Relaxed structures from a DFT study of Ar on Pt's site at the 1/2⟨110⟩ 60° dislocation in Pt (Fm-3m)

They can include metastable forms and reference structures, such as a clean host or a free molecule. Learned potentials proposed many of the starting structures, and made any amorphous part.

The defect in the dipole's cell (ArPt629), relaxed in PBEsol with the first 423 atoms held:
630
Lattice="42.2779 0 -0.6929 1.1936 27.1104 0.6847 0 0 8.3149" pbc="T T T"
Pt 40.86 10.074 -0.264
Pt 42.398 12.442 -0.335
Pt 39.259 14.587 -0.259
Pt 14.929 1.365 -0.198
Pt 39.349 7.726 -0.17
Pt 36.134 9.88 -0.16
Pt 37.696 12.225 -0.211
Pt 41.211 3.319 -0.053
Pt 37.839 5.403 -0.083
Pt 34.557 14.402 -0.139
Pt 34.724 0.798 -0.013
Pt 39.685 1.034 0.012
Pt 36.293 3.096 -0.031
Pt 32.961 19.008 -0.016
Pt 28.44 18.987 0.079
Pt 30.981 21.285 0.077
Pt 6.497 8.136 0.16
Pt 23.827 19.183 0.162
Pt 19.104 19.406 0.208
Pt 25.807 21.382 0.175
Pt 20.867 21.591 0.25
Pt 27.601 23.53 0.167
Pt 3.283 10.302 0.276
Pt 32.673 23.462 0.268
Pt 22.611 23.738 0.27
Pt 1.832 7.935 0.397
Pt 3.902 3.552 0.641
Pt 0.425 5.613 0.55
Pt 34.325 25.638 0.584
Pt 2.385 1.282 0.67
Pt 5.384 5.79 0.67
Pt 7.409 1.505 0.841
Pt 36.349 21.351 0.757
Pt 37.831 23.591 0.782
Pt 42.799 23.824 0.782
Pt 39.347 25.862 0.753
Pt 41.306 21.53 0.872
Pt 39.896 19.208 1.022
Pt 40.049 12.33 1.115
Pt 41.607 14.702 1.062
Pt 38.444 16.842 1.143
Pt 12.444 1.446 1.191
Pt 9.064 3.68 1.159
Pt 41.734 7.829 1.162
Pt 38.498 9.97 1.181
Pt 35.341 12.139 1.224
Pt 36.91 14.479 1.191
Pt 14.135 3.605 1.255
Pt 40.266 5.507 1.277
Pt 10.762 5.854 1.346
Pt 36.963 7.631 1.253
Pt 13.284 8.148 1.343
Pt 33.757 16.672 1.294
Pt 35.228 19.006 1.259
Pt 37.2 0.908 1.405
Pt 42.171 1.156 1.377
Pt 38.747 3.204 1.353
Pt 8.763 8.133 1.436
Pt 30.706 18.963 1.42
Pt 2.049 26.11 1.411
Pt 7.009 26.345 1.436
Pt 10.299 10.499 1.458
Pt 11.866 12.784 1.473
Pt 13.451 15.044 1.499
Pt 8.742 15.061 1.545
Pt 15.062 17.283 1.539
Pt 10.327 17.362 1.539
Pt 26.149 19.072 1.509
Pt 7.154 19.589 1.536
Pt 28.346 21.308 1.51
Pt 3.893 21.74 1.505
Pt 8.726 21.892 1.52
Pt 30.121 23.47 1.534
Pt 5.439 24.047 1.453
Pt 5.625 10.413 1.583
Pt 7.17 12.741 1.56
Pt 4.032 14.919 1.631
Pt 5.595 17.263 1.58
Pt 21.477 19.298 1.577
Pt 2.381 19.417 1.591
Pt 16.719 19.502 1.596
Pt 11.931 19.631 1.558
Pt 33.658 21.317 1.557
Pt 23.322 21.483 1.603
Pt 13.566 21.857 1.617
Pt 25.098 23.625 1.606
Pt 10.327 24.161 1.561
Pt 4.186 8.041 1.68
Pt 0.937 10.184 1.742
Pt 2.468 12.557 1.679
Pt 0.869 17.07 1.684
Pt 18.426 21.693 1.653
Pt 20.14 23.853 1.695
Pt 15.229 24.049 1.711
Pt 11.971 26.372 1.709
Pt 16.908 26.219 1.792
Pt 2.878 5.714 1.933
Pt 1.406 3.435 2.005
Pt 35.275 23.471 2.022
Pt 4.893 1.414 2.082
Pt 36.84 25.73 2.113
Pt 41.839 25.987 2.124
Pt 6.46 3.672 2.175
Pt 40.326 23.708 2.189
Pt 42.273 19.314 2.337
Pt 38.853 21.428 2.261
Pt 42.398 12.442 2.437
Pt 40.791 16.959 2.449
Pt 9.943 1.492 2.474
Pt 40.859 10.074 2.507
Pt 39.259 14.587 2.513
Pt 37.541 19.102 2.509
Pt 14.929 1.365 2.573
Pt 8.079 5.824 2.644
Pt 39.349 7.726 2.602
Pt 36.134 9.88 2.612
Pt 37.696 12.225 2.561
Pt 34.557 14.402 2.632
Pt 36.102 16.73 2.608
Pt 36.293 3.096 2.741
Pt 41.211 3.319 2.719
Pt 11.615 3.668 2.662
Pt 37.839 5.403 2.688
Pt 13.394 5.828 2.683
Pt 34.724 0.798 2.759
Pt 39.685 1.034 2.783
Pt 11.017 8.177 2.773
Pt 12.629 10.482 2.798
Pt 14.214 12.732 2.826
Pt 32.961 19.008 2.756
Pt 30.98 21.285 2.848
Pt 2.986 23.939 2.84
Pt 4.534 26.236 2.789
Pt 6.497 8.136 2.932
Pt 7.97 10.47 2.898
Pt 9.519 12.784 2.899
Pt 15.803 14.967 2.87
Pt 11.096 15.078 2.904
Pt 17.423 17.193 2.923
Pt 7.96 17.331 2.938
Pt 12.695 17.344 2.923
Pt 28.44 18.987 2.851
Pt 23.827 19.183 2.934
Pt 4.767 19.512 2.939
Pt 9.541 19.634 2.925
Pt 25.807 21.382 2.947
Pt 1.466 21.637 2.916
Pt 6.312 21.83 2.886
Pt 11.142 21.902 2.95
Pt 27.601 23.53 2.939
Pt 7.883 24.131 2.87
Pt 9.486 26.403 2.935
Pt 3.283 10.302 3.048
Pt 4.817 12.664 3.001
Pt 6.387 15.004 2.968
Pt 3.231 17.173 3.01
Pt 19.104 19.406 2.98
Pt 14.325 19.58 2.967
Pt 20.867 21.591 3.021
Pt 15.994 21.783 3.035
Pt 32.672 23.462 3.04
Pt 22.611 23.738 3.042
Pt 12.779 24.121 3.044
Pt 1.679 14.814 3.077
Pt 17.681 23.958 3.103
Pt 1.832 7.935 3.169
Pt 14.443 26.308 3.173
Pt 0.425 5.613 3.322
Pt 2.385 1.282 3.441
Pt 3.902 3.552 3.412
Pt 5.385 5.79 3.442
Pt 34.325 25.638 3.356
Pt 36.348 21.351 3.529
Pt 39.347 25.862 3.524
Pt 7.409 1.505 3.613
Pt 41.306 21.53 3.643
Pt 37.831 23.591 3.554
Pt 42.799 23.824 3.553
Pt 41.607 14.702 3.833
Pt 39.896 19.208 3.794
Pt 9.064 3.68 3.931
Pt 41.734 7.829 3.933
Pt 40.049 12.33 3.886
Pt 38.444 16.842 3.915
Pt 12.444 1.446 3.963
Pt 14.135 3.605 4.027
Pt 40.266 5.507 4.048
Pt 36.963 7.631 4.025
Pt 38.498 9.97 3.953
Pt 35.341 12.139 3.996
Pt 36.91 14.479 3.962
Pt 35.228 19.006 4.031
Pt 42.171 1.156 4.149
Pt 38.747 3.204 4.125
Pt 10.763 5.854 4.118
Pt 13.284 8.148 4.114
Pt 33.757 16.672 4.065
Pt 37.2 0.908 4.177
Pt 8.763 8.133 4.208
Pt 10.299 10.499 4.23
Pt 11.866 12.784 4.245
Pt 30.706 18.963 4.192
Pt 5.439 24.047 4.225
Pt 2.049 26.11 4.182
Pt 7.009 26.345 4.208
Pt 7.17 12.741 4.331
Pt 13.451 15.044 4.271
Pt 8.742 15.061 4.316
Pt 15.062 17.283 4.311
Pt 10.327 17.362 4.311
Pt 26.149 19.072 4.281
Pt 21.477 19.298 4.349
Pt 7.153 19.589 4.308
Pt 11.931 19.631 4.33
Pt 28.345 21.308 4.282
Pt 33.657 21.317 4.329
Pt 3.893 21.74 4.277
Pt 8.726 21.892 4.292
Pt 30.12 23.47 4.306
Pt 10.327 24.161 4.332
Pt 5.625 10.413 4.355
Pt 2.468 12.557 4.45
Pt 4.032 14.919 4.403
Pt 5.595 17.263 4.352
Pt 2.381 19.417 4.362
Pt 16.719 19.502 4.367
Pt 23.322 21.483 4.375
Pt 18.426 21.693 4.425
Pt 13.566 21.857 4.389
Pt 25.097 23.625 4.377
Pt 4.186 8.041 4.452
Pt 0.937 10.184 4.514
Pt 0.869 17.07 4.456
Pt 20.14 23.853 4.467
Pt 15.229 24.049 4.482
Pt 11.971 26.372 4.48
Pt 16.908 26.219 4.564
Pt 2.878 5.714 4.705
Pt 1.406 3.435 4.777
Pt 35.275 23.471 4.794
Pt 4.894 1.414 4.854
Pt 6.46 3.672 4.947
Pt 36.84 25.729 4.884
Pt 41.839 25.987 4.895
Pt 38.853 21.428 5.033
Pt 40.325 23.708 4.96
Pt 42.273 19.314 5.109
Pt 9.943 1.492 5.246
Pt 42.398 12.442 5.208
Pt 40.791 16.959 5.22
Pt 14.929 1.365 5.345
Pt 40.859 10.074 5.279
Pt 37.696 12.225 5.332
Pt 39.259 14.587 5.284
Pt 37.541 19.102 5.281
Pt 11.615 3.668 5.433
Pt 8.079 5.824 5.416
Pt 39.349 7.726 5.373
Pt 36.134 9.88 5.384
Pt 34.557 14.402 5.404
Pt 36.102 16.73 5.38
Pt 34.724 0.798 5.53
Pt 36.293 3.096 5.513
Pt 41.211 3.319 5.491
Pt 37.839 5.403 5.46
Pt 13.394 5.828 5.455
Pt 11.017 8.177 5.545
Pt 32.961 19.008 5.528
Pt 39.685 1.034 5.555
Pt 12.629 10.482 5.569
Pt 14.214 12.732 5.597
Pt 15.803 14.967 5.641
Pt 28.44 18.987 5.622
Pt 30.98 21.285 5.62
Pt 2.986 23.939 5.612
Pt 7.883 24.131 5.642
Pt 4.534 26.236 5.56
Pt 6.497 8.136 5.703
Pt 7.97 10.47 5.67
Pt 9.519 12.784 5.67
Pt 6.387 15.004 5.739
Pt 11.096 15.078 5.675
Pt 17.423 17.193 5.695
Pt 7.96 17.331 5.71
Pt 12.695 17.344 5.695
Pt 23.827 19.183 5.705
Pt 4.767 19.512 5.711
Pt 9.541 19.634 5.697
Pt 14.325 19.58 5.739
Pt 25.806 21.382 5.718
Pt 1.465 21.637 5.688
Pt 6.312 21.83 5.658
Pt 11.142 21.902 5.722
Pt 27.6 23.529 5.711
Pt 9.486 26.403 5.706
Pt 3.283 10.302 5.819
Pt 4.817 12.664 5.772
Pt 1.679 14.814 5.848
Pt 3.231 17.173 5.782
Pt 19.104 19.406 5.751
Pt 20.867 21.591 5.793
Pt 15.994 21.783 5.807
Pt 32.672 23.462 5.812
Pt 22.61 23.738 5.813
Pt 12.779 24.121 5.815
Pt 1.832 7.935 5.94
Pt 17.68 23.958 5.875
Pt 14.443 26.308 5.944
Pt 0.425 5.613 6.093
Pt 34.325 25.638 6.127
Pt 2.385 1.282 6.213
Pt 3.902 3.552 6.184
Pt 5.385 5.79 6.213
Pt 36.348 21.351 6.3
Pt 37.831 23.591 6.326
Pt 42.799 23.824 6.325
Pt 39.347 25.862 6.296
Pt 7.409 1.505 6.384
Pt 41.306 21.53 6.415
Pt 41.607 14.702 6.605
Pt 39.896 19.208 6.565
Pt 12.444 1.446 6.735
Pt 9.064 3.68 6.702
Pt 41.734 7.829 6.705
Pt 38.498 9.97 6.725
Pt 40.049 12.33 6.658
Pt 36.91 14.479 6.734
Pt 38.444 16.842 6.686
Pt 14.135 3.605 6.798
Pt 40.266 5.507 6.82
Pt 36.963 7.631 6.797
Pt 35.341 12.139 6.768
Pt 33.757 16.672 6.837
Pt 35.228 19.006 6.802
Pt 37.2 0.908 6.948
Pt 42.171 1.156 6.921
Pt 38.747 3.204 6.897
Pt 10.762 5.854 6.889
Pt 13.284 8.148 6.886
Pt 8.763 8.133 6.98
Pt 10.299 10.499 7.002
Pt 11.866 12.784 7.017
Pt 13.451 15.044 7.042
Pt 30.706 18.962 6.963
Pt 3.893 21.74 7.048
Pt 5.439 24.047 6.996
Pt 2.049 26.11 6.954
Pt 7.009 26.345 6.979
Pt 5.625 10.413 7.126
Pt 7.17 12.741 7.103
Pt 8.742 15.061 7.088
Pt 5.595 17.263 7.123
Pt 15.062 17.283 7.083
Pt 10.327 17.362 7.083
Pt 26.149 19.072 7.053
Pt 21.477 19.298 7.12
Pt 2.381 19.417 7.134
Pt 16.719 19.502 7.139
Pt 7.153 19.589 7.08
Pt 11.931 19.631 7.101
Pt 28.345 21.308 7.054
Pt 33.657 21.317 7.101
Pt 23.322 21.483 7.147
Pt 8.726 21.892 7.063
Pt 30.12 23.47 7.078
Pt 25.097 23.625 7.149
Pt 10.327 24.161 7.104
Pt 4.186 8.041 7.224
Pt 2.468 12.557 7.222
Pt 4.032 14.919 7.174
Pt 0.869 17.07 7.227
Pt 18.426 21.693 7.196
Pt 13.566 21.857 7.16
Pt 20.14 23.853 7.239
Pt 0.937 10.184 7.286
Pt 15.229 24.049 7.254
Pt 16.908 26.219 7.336
Pt 11.971 26.372 7.252
Pt 1.406 3.435 7.549
Pt 2.878 5.714 7.477
Pt 4.893 1.414 7.625
Pt 35.275 23.471 7.566
Pt 6.46 3.672 7.718
Pt 40.325 23.708 7.732
Pt 36.84 25.729 7.656
Pt 41.839 25.987 7.667
Pt 38.853 21.428 7.804
Pt 42.273 19.314 7.88
Pt 9.943 1.492 8.018
Pt 40.791 16.959 7.992
Pt 37.541 19.102 8.053
Pt 11.615 3.668 8.205
Pt 8.079 5.824 8.187
Pt 13.393 5.828 8.227
Pt 36.102 16.73 8.152
Pt 11.017 8.177 8.317
Pt 12.629 10.482 8.341
Pt 4.533 26.236 8.332
Pt 7.97 10.47 8.442
Pt 14.214 12.732 8.369
Pt 9.519 12.784 8.442
Pt 15.803 14.967 8.413
Pt 11.096 15.078 8.447
Pt 6.312 21.83 8.429
Pt 2.986 23.939 8.384
Pt 7.883 24.131 8.414
Pt 4.817 12.664 8.544
Pt 6.387 15.004 8.511
Pt 17.423 17.193 8.467
Pt 7.96 17.331 8.482
Pt 12.695 17.344 8.467
Pt 4.767 19.512 8.483
Pt 9.541 19.634 8.468
Pt 14.325 19.58 8.511
Pt 1.465 21.637 8.46
Pt 11.142 21.902 8.493
Pt 9.485 26.403 8.478
Pt 1.679 14.814 8.62
Pt 3.231 17.173 8.554
Pt 15.994 21.783 8.578
Pt 17.68 23.958 8.647
Pt 12.779 24.121 8.587
Pt 14.443 26.308 8.716
Pt 24.825 0.91 -0.375
Pt 29.768 0.761 -0.283
Pt 19.887 1.14 -0.295
Pt 26.521 3.056 -0.306
Pt 28.177 5.274 -0.199
Pt 23.32 5.456 -0.219
Pt 25.013 7.632 -0.184
Pt 31.409 2.977 -0.136
Pt 33.01 5.248 -0.096
Pt 29.833 7.507 -0.145
Pt 34.58 7.553 -0.115
Pt 26.657 9.838 -0.101
Pt 31.408 9.783 -0.117
Pt 28.275 12.089 -0.074
Pt 32.986 12.083 -0.123
Pt 29.862 14.355 -0.051
Pt 23.57 12.308 -0.049
Pt 25.171 14.51 0.012
Pt 31.429 16.643 -0.038
Pt 20.487 14.743 0.064
Pt 26.77 16.73 0.052
Pt 22.11 16.965 0.12
Pt 29.292 25.689 0.231
Pt 24.324 25.874 0.276
Pt 19.375 26.111 0.374
Pt 27.296 0.818 1.023
Pt 22.356 1.018 1.042
Pt 17.403 1.256 1.141
Pt 24.051 3.167 1.084
Pt 19.111 3.39 1.147
Pt 25.754 5.309 1.131
Pt 28.954 3.016 1.152
Pt 30.589 5.238 1.246
Pt 20.849 5.537 1.169
Pt 15.923 5.752 1.246
Pt 27.448 7.555 1.208
Pt 22.577 7.726 1.198
Pt 32.25 0.738 1.261
Pt 33.85 3.01 1.325
Pt 35.421 5.312 1.308
Pt 32.2 7.507 1.272
Pt 17.887 7.95 1.265
Pt 29.04 9.8 1.273
Pt 33.772 9.813 1.255
Pt 24.297 9.987 1.261
Pt 19.616 10.168 1.306
Pt 30.635 12.065 1.289
Pt 25.927 12.185 1.326
Pt 32.21 14.359 1.293
Pt 14.957 10.408 1.369
Pt 21.236 12.391 1.365
Pt 16.557 12.638 1.412
Pt 27.515 14.415 1.367
Pt 22.826 14.622 1.427
Pt 29.099 16.66 1.394
Pt 18.148 14.862 1.468
Pt 24.441 16.843 1.477
Pt 19.772 17.084 1.527
Pt 26.805 25.767 1.619
Pt 31.794 25.646 1.723
Pt 21.847 25.991 1.713
Pt 24.823 0.909 2.398
Pt 29.766 0.765 2.487
Pt 19.875 1.133 2.476
Pt 26.504 3.073 2.478
Pt 21.561 3.253 2.494
Pt 23.259 5.399 2.535
Pt 31.404 2.98 2.633
Pt 16.632 3.507 2.587
Pt 28.148 5.292 2.577
Pt 18.402 5.648 2.59
Pt 29.811 7.512 2.637
Ar 25.004 7.615 2.601
Pt 20.235 7.832 2.621
Pt 32.988 12.083 2.649
Pt 33.007 5.247 2.674
Pt 34.581 7.552 2.657
Pt 15.571 8.063 2.685
Pt 31.407 9.782 2.655
Pt 26.688 9.894 2.661
Pt 21.969 10.034 2.669
Pt 17.284 10.297 2.719
Pt 28.292 12.126 2.699
Pt 23.577 12.281 2.732
Pt 29.865 14.364 2.721
Pt 31.429 16.642 2.734
Pt 18.898 12.517 2.771
Pt 25.17 14.504 2.785
Pt 20.488 14.74 2.834
Pt 26.77 16.731 2.825
Pt 22.109 16.964 2.892
Pt 29.294 25.687 3.004
Pt 24.323 25.872 3.048
Pt 19.374 26.111 3.147
Pt 27.295 0.817 3.788
Pt 22.354 1.016 3.816
Pt 17.405 1.257 3.916
Pt 28.955 3.017 3.919
Pt 24.047 3.164 3.859
Pt 19.116 3.393 3.924
Pt 25.756 5.304 3.949
Pt 20.854 5.54 3.947
Pt 32.249 0.738 4.032
Pt 30.591 5.238 4.014
Pt 15.925 5.752 4.019
Pt 32.2 7.508 4.038
Pt 27.448 7.558 4.019
Pt 22.579 7.73 4.012
Pt 17.888 7.95 4.032
Pt 29.043 9.802 4.046
Pt 33.772 9.813 4.026
Pt 33.851 3.01 4.095
Pt 35.421 5.312 4.08
Pt 24.297 9.978 4.064
Pt 19.616 10.169 4.074
Pt 14.957 10.408 4.141
Pt 30.636 12.066 4.065
Pt 25.925 12.179 4.103
Pt 21.236 12.393 4.133
Pt 27.515 14.41 4.144
Pt 32.211 14.359 4.066
Pt 16.557 12.638 4.182
Pt 22.826 14.621 4.195
Pt 18.148 14.863 4.238
Pt 29.099 16.658 4.168
Pt 24.441 16.841 4.248
Pt 19.772 17.085 4.298
Pt 26.805 25.766 4.39
Pt 31.793 25.647 4.494
Pt 21.846 25.991 4.486
Pt 24.824 0.908 5.169
Pt 19.887 1.141 5.248
Pt 29.768 0.763 5.257
Pt 26.521 3.054 5.26
Pt 21.6 3.285 5.267
Pt 23.323 5.455 5.298
Pt 31.411 2.978 5.403
Pt 16.638 3.508 5.36
Pt 33.012 5.248 5.445
Pt 28.178 5.275 5.352
Pt 18.406 5.648 5.362
Pt 29.833 7.508 5.419
Pt 25.013 7.637 5.386
Pt 34.58 7.553 5.43
Pt 20.221 7.839 5.405
Pt 26.658 9.838 5.417
Pt 31.409 9.783 5.428
Pt 21.95 10.059 5.446
Pt 32.987 12.083 5.421
Pt 15.573 8.062 5.458
Pt 17.282 10.298 5.49
Pt 28.275 12.088 5.47
Pt 23.57 12.3 5.513
Pt 18.896 12.521 5.541
Pt 29.862 14.355 5.492
Pt 31.429 16.643 5.506
Pt 25.17 14.505 5.558
Pt 20.487 14.745 5.605
Pt 26.77 16.727 5.597
Pt 22.11 16.964 5.664
Pt 29.292 25.688 5.777
Pt 24.323 25.873 5.821
Pt 19.375 26.111 5.919
Pt 27.298 0.816 6.562
Pt 22.36 1.025 6.587
Pt 24.061 3.18 6.629
Pt 17.412 1.259 6.686
Pt 28.969 3.009 6.693
Pt 19.131 3.397 6.693
Pt 25.749 5.346 6.699
Pt 20.874 5.547 6.715
Pt 32.25 0.738 6.804
Pt 30.602 5.23 6.788
Pt 15.922 5.75 6.789
Pt 32.205 7.508 6.813
Pt 27.416 7.552 6.769
Pt 22.618 7.734 6.763
Pt 17.886 7.95 6.805
Pt 29.032 9.79 6.816
Pt 33.773 9.815 6.798
Pt 24.301 9.95 6.82
Pt 19.609 10.178 6.848
Pt 30.629 12.062 6.835
Pt 32.208 14.358 6.837
Pt 33.851 3.011 6.867
Pt 35.422 5.312 6.852
Pt 14.956 10.409 6.913
Pt 25.923 12.164 6.872
Pt 21.228 12.402 6.906
Pt 27.515 14.399 6.912
Pt 29.099 16.653 6.938
Pt 16.558 12.639 6.955
Pt 22.826 14.629 6.969
Pt 18.148 14.863 7.011
Pt 24.442 16.846 7.019
Pt 19.771 17.086 7.07
Pt 26.804 25.766 7.162
Pt 31.794 25.646 7.266
Pt 21.848 25.994 7.257
Pt 21.601 3.285 8.038
Pt 16.636 3.507 8.129
Pt 18.402 5.647 8.132
Pt 20.218 7.835 8.153
Pt 15.573 8.062 8.226
Pt 21.95 10.059 8.211
Pt 17.282 10.297 8.263
Pt 18.896 12.52 8.316
